Simulation summary

Within DFT (r2SCAN), the (112) surface of Ba5Sn3 [I4/mcm] (ending in half a plane of Ba over Ba) is found to have a shift of the outer Ba atoms toward the vacuum, relative to the slab midplane of -0.44 Å.
InLa₃O₃ [C2/m] was studied in DFT (r2SCAN), where its theoretical VBM–CBM gap equals 0.00 eV.